Simulation summary

[DFT-PBEsol] Ta₄CoP (P4/mcc), (101)-oriented surface, 7.7 Å slab: work function φ = 4.31 eV
[mBEEF] WIrRh (P2₁/m), (010)-oriented surface, 10.8 Å slab: work function φ = 5.17 eV
[HISS] Sc₆Zn₅Si (Cmmm), (010)-oriented surface, 21.0 Å slab: work function φ = 4.06 eV
[DFT-PBEsol] Mg₃Ir₂Ag (P4/mmm), (110)-oriented surface, 4.5 Å slab: work function φ = 3.43 eV
[HSE12] WRu₃ (I4/mmm), (100)-oriented surface, 5.7 Å slab: work function φ = 4.78 eV
[BLYP] TiMo (Pmmn), (010) surface, 6.7 Å film: work function φ = 3.68 eV
[DFT-PBEsol] Zr₄CoNi (I422), (100)-oriented surface, 12.7 Å slab: work function φ = 3.09 eV
[DFT-HSE06] CuAl₃ (R3̄m), (112̄0)-oriented surface, 5.6 Å slab: work function φ = 4.27 eV
[DFT (LDA)] ZrCoNiSn (F4̄3m), (110)-oriented surface, 6.6 Å slab: work function φ = 4.19 eV
[DFT-r2SCAN] InGaSeTe, I substituting for Se in a sheet, 1 of 9 replaced (remark: doubtful): work function φ = 4.19 eV
[optPBE-vdW] Mg₂MnI₆, neutral Mg vacancy in a sheet, 36 atoms per supercell: work function φ = 5.90 eV
[DFT-r2SCAN] Zr2Ag3 (P4/nmm), (100) surface, 7.0 Å film: work function φ = 3.62 eV
[DFT-r2SCAN] La₃Al₄Ge₂ (C2/m), (010)-oriented surface, 4.3 Å slab: work function φ = 3.05 eV
[DFT-PBEsol] ZrTi₃Nb₃, thin (001)-oriented layer, ca. 15 Å thick, in the ordered crystal's own setting, outermost Zr sites occupied by Hf: work function φ = 3.50 eV
[DFT-r2SCAN] Sr2NiCu3Si2 (P3m1), (11-20) surface, 4.1 Å film: work function φ = 3.34 eV
[HSE12s+SOC] LaRhNiSnSb (P4/nmm), (100)-oriented surface, 8.8 Å slab: work function φ = 4.03 eV